Calculated properties

formula & case & theory & remark & free-surface segregation energy from a substitutional site in bulk Ru (negative if bound) (solute at its most stable site on either fracture surface) [eV] \\
\hline
Zr at the (11-24)[1-100] symmetric tilt grain boundary in hcp Ru & one solute atom per 0.65 nm² & r²SCAN & not checked against measurements; the host has moments that may be an artifact & -1.92 \\